Calculated properties

Formula	Symmetry	Case	Method	Average volume per atom [Å³/atom]
PtAlNbO6	P21212	-	r2SCAN	10.5
CoI7TiY	C2/m	-	r2SCAN+U+rVV10	35.5
Al5Fe2	P4/mmm	-	r2SCAN	14.4
AgHf2O3(BO3)	Pbca	-	r2SCAN	11.3
CuRu	C2/m	-	r2SCAN	12.6
RhO(OH)	P21/m	no spin	r2SCAN+rVV10	9.2
MoO5Zr	P-1	-	r2SCAN+rVV10	12.2
CdSnSb2	I-42d	-	r2SCAN+rVV10	34.4
Au6Cu3Ge3P5Si	Pc	NSP calculation	r2SCAN+rVV10	18.4
F4IrO	P-3c1	-	r2SCAN	13.6
As2S3Si3	P-3m1	-	r2SCAN+rVV10	20.8
BiCaO5P	P-1	-	r2SCAN+rVV10	13.6